Simulation summary

formula  symmetry  method  mean separation ⟨d⟩ between lanthanum and its 12 closest neighbors [angstrom]
La3SrSi8  #21  DFT-LDA  3.196